non-crystalline InGaZnO4, O atom (bonded to 2 In and 1 Ga; 2.89 Å from the defect) at interstitial H (charge -1; as a hydroxyl; nearest metals Ga at 2.3 Å, Ga at 2.5 Å, Zn at 2.8 Å, In at 2.9 Å and In at 3.0 Å)
functional: HSE06 on r²SCAN geometries
remark: such values missed their lab check; a learned potential made the glass; it may ionize in a larger cell; metals trap two of the electrons, and in HSE06 such forms are almost never as stable as charge +1; includes a lasting rearrangement of the glass
quadrupole coupling C_Q of ¹⁷O: -5.58 MHz

amorphous In-Ga-Zn oxide (In:Ga:Zn = 1:1:2), O atom (bonded to 1 In and 3 Zn; 3.43 Å from the defect) at an O vacancy (charge +2; the missing O was bonded to 2 In and 1 Ga; nearest metals In at 2.2 Å, Ga at 2.5 Å, In at 2.5 Å, Zn at 3.4 Å and In at 3.9 Å)
functional: LAK on r²SCAN geometries
remark: such values missed their lab check; a learned potential made the glass; includes a lasting rearrangement of the glass
quadrupole coupling C_Q of ¹⁷O: -2.72 MHz

amorphous oxide with a metal composition of In:Ga:Zn = 2:2:1, O atom (bonded to 3 In and 1 Ga; 3.91 Å from the defect) at interstitial H (charge +1; as a hydroxyl; nearest metals In at 2.3 Å, Ga at 2.6 Å, In at 2.6 Å, In at 2.7 Å and Ga at 2.9 Å)
functional: r²SCAN
remark: such values missed their lab check; a learned potential made the glass
quadrupole coupling C_Q of ¹⁷O: -1.43 MHz
field-gradient asymmetry η: 0.84

a-In-Ga-O (cation ratio In:Ga = 3:1), O atom (bonded to 3 In and 1 Ga; 3.30 Å from the defect) at an O vacancy (charge +2; the missing O was bonded to 3 In; nearest metals In at 2.3 Å, In at 2.4 Å, In at 2.5 Å, In at 2.8 Å and Ga at 3.7 Å)
functional: LAK on r²SCAN geometries
remark: such values missed their lab check; a learned potential made the glass
quadrupole coupling C_Q of ¹⁷O: -1.89 MHz

amorphous oxide with a metal composition of In:Ga:Zn = 4:2:3, O atom (bonded to 2 In and 1 Ga at 1.84 to 2.20 Å), defect-free, quenched sample 1
functional: HSE06 on r²SCAN geometries
remark: such values missed their lab check; a learned potential made the glass
quadrupole coupling C_Q of ¹⁷O: 5.65 MHz

amorphous In-Ga-Zn oxide (In:Ga:Zn = 10:1:1), O atom (neighbours Ga at 1.85 Å (which has 5 O), In at 2.13 Å (5 O), In at 2.20 Å (5 O), In at 2.21 Å (6 O); 2.43 Å from the defect) at interstitial H (charge -1; as H on metal; nearest metals In at 2.0 Å, In at 2.0 Å, In at 2.5 Å, In at 3.0 Å and Zn at 3.1 Å)
functional: HSE06 on r²SCAN geometries
remark: such values missed their lab check; a learned potential made the glass; usually not the lowest form at this charge
quadrupole coupling C_Q of ¹⁷O: -2.20 MHz
field-gradient asymmetry η: 0.61